Simulation summary

crystal	case	theory	remark	log10[k(250 °C)/s⁻¹] for the adsorbed precursor state reacting
clean Ru(0001)	reaction Hf(NMe2)4 → Hf(NMe2)3* + NMe2* (Hf(NMe2)4 = tetrakis(dimethylamido)hafnium) at a full inhibitor layer of ethanethiol (bound by EtSH → C2H5S* + ½ H2; 6.3 per nm²), 1.57 nm² cell, gas at 10 Pa	transition-state theory on rev-vdW-DF2//r²SCAN+rVV10	not checked against measurements; a structure isn't fully relaxed; from a constrained structure, not a true saddle; with estimated vibrations	-36.9
amorphous Si3N4 with 4.3 NH2 and 4.3 NH per nm²	reaction N-[C3H7Cl2Si]* + HfCp(NMe2)3 → N-Hf(C5H5)(NMe2)2* + [C3H7Cl2Si]NMe2 (HfCp(NMe2)3 = (cyclopentadienyl)tris(dimethylamido)hafnium) at a full inhibitor layer of trichloro(propyl)silane (bound by Si(nPr)Cl3 + H* → SiC3H7Cl2* + HCl; 2.6 per nm²), less one molecule per cell,, 1.16 nm² cell, gas at 10 Pa	transition-state theory on ωB97M-V//r²SCAN+rVV10	not checked against measurements; from a constrained structure, not a true saddle; its edge-sharing tetrahedra may be unusually reactive; one patch of a glass that a learned potential made; the slab has a lower form; with estimated vibrations	-26.4
non-crystalline SiO2 with 4.1 surface OH groups per square nanometer	reaction [C4H12NSi]* + Ru(PhEt)(Et-chd) → [C4H12NSi]Ru(PhEt)* + Et-chd (Ru(PhEt)(Et-chd) = (1-ethyl-1,4-cyclohexadiene)(ethylbenzene)ruthenium) at a full inhibitor layer of bis(dimethylamino)dimethylsilane (bound by SiMe2(NMe2)2 + H* → SiC4H12N* + C2H7N; 2.1 per nm²), 1.45 nm² cell, gas at 10 Pa	transition-state theory on HSE06-D3(BJ)//r²SCAN+rVV10	not checked against measurements; a spectator ligand has slipped on or left its metal; from a constrained structure, not a true saddle; one patch of a glass that a learned potential made; the slab has a lower form; the true top may be higher; with estimated vibrations	-22.3
non-crystalline HfO2 with 6.7 surface OH groups per square nanometer	reaction Ru(tmm)(CO)3 → Ru(tmm)(CO)2* + CO (Ru(tmm)(CO)3 = tricarbonyl(trimethylenemethane)ruthenium) at a full inhibitor layer of butylphosphonic acid (bound by BuPO3H2 + OH* → PC4H10O3* + H2O; 3.3 per nm²), 1.19 nm² cell, gas at 10 Pa	transition-state theory on ωB97M-V//r²SCAN+rVV10	not checked against measurements; a higher saddle may lie on the way; an unconfirmed saddle; an upper limit; one patch of a glass that a learned potential made; with estimated vibrations	-16.0
amorphous Al2O3 with 7.2 OH per nm²	reaction O-[C4H12NSi]* + AlMe3 → O-AlMe2* + [C4H12NSi]Me (AlMe3 = trimethylaluminium) at a full inhibitor layer of bis(dimethylamino)dimethylsilane (bound by SiMe2(NMe2)2 + H* → SiC4H12N* + C2H7N; 1.8 per nm²), 1.11 nm² cell, gas at 10 Pa	transition-state theory on rev-vdW-DF2//r²SCAN+rVV10	not checked against measurements; from a constrained structure, not a true saddle; one patch of a glass that a learned potential made; the slab has a lower form; with estimated vibrations	-5.5
bare TiN(100)	reaction [C6H4N3]* + Ru(tmm)(CO)3 → [C6H4N3]Ru(tmm)(CO)2* + CO (Ru(tmm)(CO)3 = tricarbonyl(trimethylenemethane)ruthenium) at a full inhibitor layer of benzotriazole (bound by benzotriazole → C6H4N3* + ½ H2; 5.0 per nm²), less one molecule per cell,, 1.78 nm² cell, gas at 10 Pa	transition-state theory on optB88-vdW//r²SCAN+rVV10	not checked against measurements; from a constrained structure, not a true saddle; with estimated vibrations	-37.7
bare W(110)	reaction Hf(NMe2)4 → Hf(NMe2)3* + NMe2* (Hf(NMe2)4 = tetrakis(dimethylamido)hafnium) at a full inhibitor layer of butylphosphonic acid (bound by BuPO3H2 → PC4H10O3* + ½ H2; 5.4 per nm²), 1.48 nm² cell, gas at 10 Pa	transition-state theory on optB88-vdW//r²SCAN+rVV10	not checked against measurements; a structure isn't fully relaxed; a surface atom is drawn up, over an unknown barrier; from a constrained structure, not a true saddle; its electronic state is in doubt; the inhibitors move aside, over an unknown barrier; with estimated vibrations	-102.0